(110) MgScAu2 surface (space group #225), 14.0-Å-thick slab | r2SCAN+SOC | work function: 3.84 eV
ferroelectric LiNbO3 (space group R3c) | vdW-DF-cx | shear modulus (Hill average): 60.30 GPa | Young's modulus (Hill average): 154.1 GPa | elastic constant C11: 199.3 GPa | elastic constant C12: 62.88 GPa | elastic constant C13: 72.72 GPa | elastic constant C33: 229.0 GPa [lab value: shear modulus = 68 GPa, Young's modulus = 170 GPa, C11 = 203 GPa (trigonal, 298 K), C12 = 53 GPa (single crystal, constant field), C13 = 75 GPa (single crystal), C33 = 245 GPa (single crystal, constant field)]
NbW2Mo3 (space group #65), Mo_W^0, 36 atoms/cell | r²SCAN | mean outward shift of the defect site's first shell of neighbours: -0.003 Å | largest shift of a host atom: 0.008 Å
RbBe4As3 (space group C2/m) | GGA-PBEsol | volume: 17.7 Å³ per atom
(11-20) Ru2IrCo surface (space group #187), 4.0-Å-thick slab | GGA-PBEsol | surface energy: 3.36 J/m²
Ni2Zn2Ge (space group P-3m1) | DFT-LDA | density of states within about 0.2 eV of the Fermi level: 0.436 states/eV per atom
InAl2 (space group #164) | WC | density of states within about 0.2 eV of the Fermi level: 0.426 states/eV per atom | mean Fermi velocity: 13.00 10⁵ m/s
Y2FeC2 (space group C2/m), neutral C vacancy (next to 1 Fe), 30-atom cell, from the pure elements | PET-OMat-S (machine-learned potential) | formation energy: 1.16 eV